Computed values

compound	space group	system	theory	valence band maximum below the vacuum level [eV]	lab value
(11-20) Cd2ZnSe2Te surface	P3m1, trigonal	6.6 Å film	r2SCAN meta-GGA	5.74	-
(001) beta-TaNO surface	P2_1/c, monoclinic	5.2 Å film	DFT (PBE)	6.41	-
(111) fluorite-type SrCl2 surface	-	12.0 Å film	HSE06@PBE	8.23	-
(11-20) In2NP surface	P3m1, trigonal	7.8 Å film	r2SCAN+D3(BJ)	5.45	-
(110) beta-Y2Si2O7 surface	C2/m, monoclinic	16.3 Å film	HSE06@PBE	7.64	-
clausthalite (PbSe)	-	(001)-oriented surface, 15.5 Å film	r2SCAN meta-GGA	4.61	-
(001) KF surface	Fm-3m, cubic	16.3 Å film	HSE06@PBE	7.79	KF (Fm-3m): ionisation energy = 10.44 eV (photoelectric threshold)
(010) SiO2 surface	Cc, monoclinic	8.7 Å film	DFT (PBEsol)	6.61	SiO2 (amorphous): ionisation energy = 9.4 eV
CrNbO4	I-4m2	(100) surface, 3.9 Å film	DFT (PBEsol)	5.08	-
(100) Ga3In2As5 surface	C2, monoclinic	18.5 Å film	DFT (PBEsol)	4.77	-
BN	P-6m2	sheet, 1 layer	HSE06@PBE	6.61	-
Al2PAs	R3m	(11-20) surface, 7.9 Å film	PBE+D3	5.51	-
SnZrS4	-	(110) slab, about 8 Å thick ({100} on the underlying cubic axes)	DFT (PBE)	6.17	-
(11-20) ZnCdSe2 surface	R3m, rhombohedral	4.1 Å film	HSE06@PBE	6.39	-
(100) Al3As2Bi surface	I-4m2, tetragonal	10.4 Å film	LAK	4.67	-
AlTaO4	Pbcn	(010) surface, 5.6 Å film	r2SCAN meta-GGA	7.84	-